Simulation summary

- Si<sub>4</sub>O<sub>5</sub>N<sub>2</sub> glass, one Cl2 molecule, bottleneck in one glass model, ring made of 6 Si, 3 N and 3 O atoms, centred 1.85 Å from the nearest unperturbed host atom, closest guest–host contact Cl–Si at 2.66 Å: transition-state theory on r²SCAN+rVV10 (remark: not checked against measurements; a learned potential made the glass; for the intact gas, which may also react with the glass; uncertain by an order of magnitude or more; a real film may be far more permeable) log_10 of the 25 °C dilute-gas permeability through that cell, expressed in mol s⁻¹ m⁻¹ Pa⁻¹ -62.2, log_10 of the 200 °C dilute-gas permeability through that cell, expressed in mol s⁻¹ m⁻¹ Pa⁻¹ -45.3, log_10 of the 400 °C dilute-gas permeability through that cell, expressed in mol s⁻¹ m⁻¹ Pa⁻¹ -36.7, log_10 of the 900 °C dilute-gas permeability through that cell, expressed in mol s⁻¹ m⁻¹ Pa⁻¹ -27.9
- antipolar orthorhombic (Pbca) Hf<sub>0.5</sub>Zr<sub>0.5</sub>O<sub>2</sub> co-doped with 3.12 cat.% La and 3.12 cat.% Ta, fully relaxed Hf<sub>15</sub>Zr<sub>15</sub>LaTaO<sub>64</sub> supercell, one special quasi-random structure: HSE06 on r²SCAN+rVV10 geometries (remark: not checked against measurements) shift of the highest occupied level from its position in the polar Pca2_1 phase, using anion alignment -0.04 eV, conduction band minimum relative to that of the polar Pca21 phase (aligned at the anions) -0.07 eV
- Ti at the Σ5 (001) twist GB in fcc Ir, A = 0.74 nm² per solute: r²SCAN (remark: this method missed its lab check) impurity segregation energy from substitutional solution in bulk iridium, energetically most favourable site (negative if bound) -0.19 eV
- a free-standing (011) film of 3 cation layers cut from polar orthorhombic (Pca21) Hf0.5Zr0.5O2, polar axis c, Hf and Zr in alternate planes, bare, faces named by its polarization as cut: LDA on r²SCAN+rVV10 geometries (remark: not checked against measurements) bulk energy of the parent phase with respect to monoclinic P21/c bulk 43.3 meV per cation
- am-HfO<sub>2</sub> with a surface OH concentration of 6.7 per nm², O atom (bonded to Mo, and to Hf of the surface) of intact adsorbed MoO2Cl2, adsorption density 0.84 nm⁻²: PBEsol ΔSCF on r²SCAN+rVV10 geometries (remark: not checked against measurements; one small patch, and a learned potential made the glass) ΔE<sub>B</sub>(O 1s) relative to Mo-bonded O in MoO<sub>2</sub>Cl<sub>2</sub> gas -2.87 eV
- melt-quenched amorphous InGaZnO<sub>4</sub> (quench rate 270 K/ps), Zn atom (bonded to 5 O at 1.93 to 2.27 Å), defect-free, melt-quenched sample 4: HSE06 on r²SCAN geometries (remark: such values missed their lab check; a learned potential made the glass) ⁶⁷Zn quadrupole coupling constant (C_Q) 24.1 MHz
- formation of Sn(OH)<sub>3</sub>(OOH) and Si(OH)<sub>4</sub> from H<sub>2</sub>O<sub>2</sub> and Sn(OH)<sub>3</sub>(OSi(OH)<sub>3</sub>) in an aqueous medium, in pure water, 1 M undissociated molecules, continuum solvation only: LC-ωPBE-D3(BJ)/SMD//B3LYP-D4 (remark: checked against only a few measurements) G(products) − G(reactants) at 25 °C 18.1 kJ mol⁻¹
- HCl on AlN(0001) terminated by a 3:1 mix of NH<sub>2</sub> and NH<sub>3</sub> on the top Al atoms, adsorbed as the whole molecule, 1.00 per square nanometre: RPA+rSE@PBEsol//r²SCAN+rVV10 (remark: not checked against measurements; the slab has an unscreened polarization field; at best metastable, as a reacted form is lower in r2SCAN+rVV10) energy of adsorption, negative when adsorption is favorable -0.13 eV
- wurtzite AlN with Be on 16.7% of the cation sites and Si on 16.7% of the cation sites, stress-free, one quasi-random Al32Be8Si8N48 cell: HSE06 (remark: this method missed its lab check) computed bandgap (counting any defect levels) 5.22 eV
- amorphous oxide with a metal composition of In:Ga:Zn = 3:2:1, Zn atom (bonded to 4 O; to 5 O without the defect; 2.44 Å from the defect) at interstitial H (charge -1; as H on metal; nearest metals Ga at 1.8 Å, In at 2.0 Å, Zn at 2.4 Å, In at 2.5 Å and Ga at 2.8 Å): HSE06 on r²SCAN geometries (remark: such values missed their lab check; a learned potential made the glass; usually not the lowest form at this charge; includes a lasting rearrangement of the glass) ⁶⁷Zn quadrupole coupling constant (C_Q) -21.0 MHz
- gas-phase dissociative electron attachment e⁻ + InBr3(OMe2) → InBr2(OMe2) + Br⁻: ωB97M-V//ωB97X-D3(BJ) (remark: not checked against measurements) thermochemical threshold at 0 K 0.14 eV
- isolated neutral Co–Bi atom pair, lowest potential curve found, separated-atom asymptote set to zero: scalar-relativistic r²SCAN (remark: not checked against measurements) V(r = 0.8 Å) 494.3 eV, V(r = 0.9 Å) 306.6 eV
- amorphous oxide with a metal composition of In:Ga:Zn = 4:2:3, O atom (bonded to 2 In and 1 Ga; 3.35 Å from the defect) at interstitial H (charge -1; as H on metal; nearest metals Ga at 1.6 Å, Zn at 2.0 Å, In at 2.7 Å, Zn at 3.0 Å and Zn at 3.3 Å): r²SCAN (remark: such values missed their lab check; a learned potential made the glass; usually not the lowest form at this charge) NQCC C_Q for ¹⁷O 4.79 MHz, EFG tensor asymmetry 0.23
- Rh(111) with a terrace Cl coverage of 4.0 nm⁻², etch step *RhCl2 + *Cl → RhCl3(g) (the Rh is an adatom, and takes Cl from the terrace), surface unit cell of 0.99 nm²: r²SCAN+rVV10 (remark: not checked against measurements; a higher saddle may lie on the way; r2SCAN+rVV10's magnetism here may be an artefact; the open-shell product is less sure) effective activation energy E<sub>a</sub>,eff (largest uphill climb from any state to a later one, desorption included) 5.16 eV
- Mo monomer on Ru(0001) with a quarter of the first-layer atoms replaced by Co: transition-state theory on r²SCAN+rVV10 with PBEsol's prefactor (remark: not checked against measurements; the added element's arrangement is assumed) k<sub>hop</sub> per path along the easiest direction (T = 25 °C) 6.7 s⁻¹, k<sub>hop</sub> per path along the easiest direction (T = 100 °C) 1500 s⁻¹, k<sub>hop</sub> per path along the easiest direction (T = 250 °C) 680000 s⁻¹, k<sub>hop</sub> per path along the easiest direction (T = 400 °C) 2e+07 s⁻¹
- Zr (#194), glide on (0001) with slip vector 1/3[1-100], biaxially compressed by 2% in the plane: r²SCAN Burgers vector magnitude of the slip 1.836 Å